DFT results

LDA on rescaled PBEsol geometries predicts that the A step (close-packed, with a square microfacet) on the (111) surface of Co [Fm-3m] (unreconstructed, one layer high, from the vicinal (335) surface with terraces 7.8 Å wide) (remark: such dipoles came out smaller than the few measured ones) has a step dipole moment per repeat unit (positive when it reduces the work function) of 0.192 D.